DFT results

HfFeGa₅ [No. 123], -1.2% uniaxial strain along [100]
functional: hybrid DFT (HSE06)
density of states N(E) averaged over approximately EF ± 0.2 eV: 0.257 states/eV per atom
strain energy: 1.414 meV atom⁻¹
σ_uniaxial (tensile > 0): -2.448 GPa

CaLaNiCu [No. 38], -4.5% uniaxial strain along [001], other dimensions held
functional: DFT (PBEsol)
remark: without LO-TO splitting
ω_max(Γ): 195 cm^-1

Rh₂ZnAl [No. 123]
functional: MS-PBEl
volume: 13.3 Å^3/atom

Sr₂Al₇GaS₁₄ [No. 1]
functional: DFT (PBEsol)
highest Γ-point phonon frequency of the simulation cell: 515.9 cm^-1
mixing energy relative to SrGa₄S₇ and SrAl₄S₇ in the C2/c structure: -0.808 meV atom⁻¹

MgCdS₂ [No. 122]
functional: hybrid DFT (HSE06)
formation energy from the elements: -1.18 eV atom⁻¹

α-RbN3 [I4/mcm]
functional: PET-MAD-S 1.6 (machine-learned potential)
volume: 18.7 Å^3/atom

MgGa₂S₃Se [No. 1]
functional: DFT (r2SCAN)
remark: without LO-TO splitting
ω_max(Γ): 360 cm^-1

CsAlSeS [No. 40], +1% uniaxial strain along [001]
functional: DFT (PBEsol)
calculated direct band gap: 3.083 eV

MoPt2-type VNi₂
functional: MEAM (force field)
remark: doubtful: it relaxed to a cell whose proportions differ from the given one's by over 8%
lowest optical-branch frequency at the BZ center (negative for an imaginary mode): 226.0 cm^-1

Sn₃Te₂I₂ [No. 12]
functional: DFT (r2SCAN)
volume: 38.3 Å^3/atom

Ca₂Pd₄SiGeP₂ [No. 38]
functional: BEEF-vdW
formation energy from the elements: -0.77 eV atom⁻¹

B₂AsP [No. 156], 1 + 1 superlattice
functional: PET-MAD-S 1.6 (machine-learned potential)
volume: 12.7 Å^3/atom

TaZrWMo [No. 99]
functional: hybrid DFT (HSE06)
calculated band gap Eg: 0.00 eV

KSrP [R-3m]
functional: evGW@r2SCAN
calculated band gap Eg: 1.63 eV

BaLaMg2 [P4/mmm]
functional: MACE-MPA-0 (machine-learned potential)
stiffness matrix element C44: 21.95 GPa
Voigt-Reuss-Hill Poisson ratio ν_VRH: 0.261
polycrystalline P-wave velocity: 3.404 km s⁻¹
transverse elastic wave velocity in the polycrystal: 1.935 km s⁻¹
Debye temperature from elastic wave velocities: 195.6 K

CsK₂Au₃Br₆ [No. 12]
functional: r2SCAN+SOC
volume: 48.2 Å^3/atom